DFT results

r2SCAN run on La2Cu2Au (C2/m) finished: absorption of a small sphere in water (400 to 700 nm) = 26 μm²/μm³, absorption of a small sphere in water (700 to 1350 nm) = 4.5 μm²/μm³